Simulation summary

Compound & Case & Method & Remark & Zn 1s binding energy shift in the initial-state approximation, relative to the Zn mean in the pristine film [eV] & Initial-state ΔBE(Zn 1s) vs. the same atom without the defect [eV] \\
\hline
a-InGaZnO$_4$ (cooling rate 270 K/ps) & Zn atom (bonded to 5 O; 2.40 Å from the defect) at interstitial H (charge -1; as a hydroxyl; nearest metals Zn at 2.4 Å, Ga at 2.4 Å, Ga at 2.8 Å, Ga at 3.4 Å and Ga at 3.6 Å) & r²SCAN & not checked against measurements; a learned potential made the glass; metals trap two of the electrons, and in HSE06 such forms are almost never as stable as charge +1; includes a lasting rearrangement of the glass; without the cell's charged background, about 0.2 eV higher per unit of positive charge; with the core hole its sign may differ & -0.37 & -0.27 \\